First-principles data

crystal	space group	case	functional	remark	result
reaction of SiHCl(CH<sub>3</sub>)<sub>2</sub> with H<sub>2</sub> to form SiH<sub>2</sub>ClCH<sub>3</sub> and CH<sub>4</sub> in the gas phase	-	-	CCSD(T)//ωB97X-D3(BJ)	-	reaction enthalpy ΔH<sub>r</sub> (298 K) -6.1 kJ mol⁻¹
Zn-doped zinc-blende BeO (25% of cations replaced)	-	unstressed, disorder represented by a single Be<sub>36</sub>Zn<sub>12</sub>O<sub>48</sub> quasirandom cell	DFT (r2SCAN)	not checked against measurements	a-axis lattice parameter 3.989 Å
alpha-Al2O3	R-3c	C on O's site next to Si on Al's site, in its lowest form at each charge	DD-r2SCAN	not checked against measurements	relaxation volume ΔV<sub>rel</sub> of the 0 charge state 2.7 Å^3
vacancy on the Si site near the SiO<sub>2</sub>-on-4H-SiC(1-100) interface	-	at a depth of 2.1 Å in the 4H-SiC from interface 2, site bound to 4 C	hybrid DFT (HSE06)	one site in one model; the defect moves or rebonds away from this site; includes a wider rearrangement of the stack; this method missed its lab check	defect effective U parameter centered on charge state +1 1.33 eV; defect effective U parameter centered on charge state 0 0.83 eV; defect effective U parameter centered on charge state -1 -0.66 eV
wurtzite gallium nitride	P6<sub>3</sub>mc, #186	defect pair of an interstitial beryllium atom and calcium incorporated on the gallium sublattice (Be<sub>i</sub>–Ca<sub>Ga</sub>), charge +1, C1 but nearly Cs symmetry, local vibrational mode: the highest of 9 found about its light atoms, mainly a stretch of N-Be	DFT (r2SCAN)	further local modes may be missing	KE(defect Be)/KE(mode) 0.67; fraction of the mode's kinetic energy on one N atom 1.59 Å from the defect Be atom 0.29; angle between the c axis and the displacement of the defect Be atom 89 °
wurtzite Zn0.67Mg0.33O with Ce on 2.08% of the cation sites and compensating vacancies on 2.08% of the cation sites	-	stress-free, one quasi-random Zn30Mg16CeO48 cell, uniform polarization reversal through the layered hexagonal structure	HSE06 on r2SCAN+rVV10 geometries	not checked against measurements; probably an upper bound	energy barrier to polarisation reversal, ΔE<sub>b</sub> 75.8 meV per formula unit
the reaction NiCp2(g) + 10 NH3(g) → Ni(s) + 10 HCN(g) + 15 H2(g)	-	-	ωB97M(2) with measured sublimation enthalpies	the same calculation in ωB97M-V missed its lab check	change in enthalpy on reaction, ΔH, at 298 K 16.25 eV
isolated Ta(ads) at step B (triangular microfacet) of Ir(111)	-	-	r2SCAN+rVV10	this method missed its lab check on metal adatoms; the program warned about an electronic state	ΔE<sub>ads</sub> at the bottom of the step, from the free atom (negative for exothermic adsorption) -9.479 eV